DFT results

Q: What does PET-MAD-S 1.6 (machine-learned potential) give for Ca3AsI3 perovskite?
A: The formation energy is -1.78 eV per atom.